crystal & system & method & remark & (+2/+1) charge transition level above the VBM of 4H-SiC [eV] & (+1/0) charge transition level above the VBM of 4H-SiC [eV] & (0/-1) charge transition level above the VBM of 4H-SiC [eV] \\
\hline
Si vacancy near the SiO$_{2}$/4H-SiC(11$\bar{2}$0) interface & 3.8 Å inside the 4H-SiC as measured from interface 1, site with 4 bonds to C & TASK & one site in one model; the defect moves or rebonds away from this site; the same calculation in HSE06 missed its lab check & 0.89 & 1.81 & 0.95 \\